DFT results

[DFT (PBE)] MoSnS4, sheet: average nearest-neighbor distance ⟨dNN⟩ = 2.452 Å, thickness t measured between outermost atomic centres = 2.863 Å, cell parameter a = 3.474 Å, unit cell dimension b = 6.507 Å, Mo-site bond length averaged over the 6 nearest neighbours = 2.437 Å
[DFT (PBEsol)] Tl2AlGaSe2Te2, sheet: average nearest-neighbor distance ⟨dNN⟩ = 2.551 Å, thickness t measured between outermost atomic centres = 5.283 Å, cell parameter a = 4.021 Å, unit cell dimension b = 7.043 Å, Tl-site bond length averaged over the 4 nearest neighbours = 2.810 Å
[r2SCAN meta-GGA] Al2ZrO5 [Cmcm], +3.38% shear strain between [100] and [001]: average nearest-neighbor distance ⟨dNN⟩ = 1.882 Å, minimum distance from Zr to its nearest neighbors = 2.000 Å, longest Zr bond length in the first coordination shell = 2.278 Å
[DFT (PBE)] Cd4Zn2Se3Te3 [Cm], -3.6% uniaxial strain along [010], other dimensions held: average nearest-neighbor distance ⟨dNN⟩ = 2.599 Å, minimum distance from Zn to its nearest neighbors = 2.455 Å, longest Zn bond length in the first coordination shell = 2.661 Å